DFT results

[PBEsol] Rh3Pd (P4/mmm, tetragonal): near-Fermi-level density of states (DOS, window half-width ≈ 0.4 eV) = 1.452 states/eV per atom
[r2SCAN] Pd14InSb (P4/mmm, tetragonal), neutral antisite In on the Pd sublattice (site 4 of 5), calculated in a cell of 32 atoms: near-Fermi-level density of states (DOS, window half-width ≈ 0.4 eV) = 0.879 states/eV per atom